First-principles data

Formula; Case; Theory; Remark; Result
O vacancy near the interface of a Hf₀.₅Zr₀.₅O₂ and SiO₂ bilayer on Si(001), Hf₀.₅Zr₀.₅O₂ outermost; 2.8 Å into the amorphous Hf0.5Zr0.5O2 from interface 3, the second interface of SiO2 with Hf0.5Zr0.5O2, at a site bonded to 1 Hf + 3 Zr, Fermi level at the VBM of Si, against O2 molecules; hybrid DFT (HSE06); "one site in one model; not checked against measurements"; "formation energy for a defect charge of +1 5.73 eV; formation energy for a defect charge of 0 6.05 eV"
interstitial H in amorphous In-Ga-Zn-O with an In:Ga:Zn atomic ratio of 1:2:1; 5-site average, 1 In and 1 Ga neighboring the hydroxyl O, EF = EC, ½H₂ reference; hybrid DFT (HSE06); "a learned potential made the glass; not checked against measurements"; energy of formation for charge state +1 -0.56 eV